Simulation summary

## diamond-cubic Ge (Fd-3m), Be on Ge's site, charge -2
HSE06 (partly with r²SCAN force constants) + T-matrix results
remark: not checked against measurements; from a small supercell, whose images affect the defect strongly
resonant frequency of phonon–defect scattering: 3.7 THz

## yttrium-doped Hf0.5Zr0.5O2, monoclinic P21/c polymorph, 6.25% cation-site substitution, 1.56% of O sites vacant as compensation, clamped to the polar phase's (001) plane at -3% biaxial strain, in its own lowest orientation, one quasi-random Hf15Zr15Y2O63 cell
HSE06 on r²SCAN+rVV10 geometries results
remark: not checked against measurements
top of the occupied states relative to that of the polar orthorhombic Pca2_1 film, anion-aligned: -0.12 eV
conduction band minimum relative to that of the polar Pca21 film (aligned at the anions): 0.21 eV